Q: What does r²SCAN ΔSCF on r²SCAN+rVV10 geometries give for a surface Hf atom (bonded to 6 O, and to O of the adsorbate; 1.1 Å below the adsorbate-free surface's top heavy atom) beside intact adsorbed HCOOH on hydroxylated m-HfO₂(001) at a bridging OH coverage of 7.6 nm⁻² (coverage 0.95 per nm²) (remark: its lab check passed, but had no case like this; its calibration, in a metal, may not carry over; at best metastable, as a reacted form is lower; less sure for a transition metal in a compound)?
A: The Hf 4f7/2 BE (vs. E_vac of the adsorbate-free surface, one-point calibration to experiment) is 21.49 eV.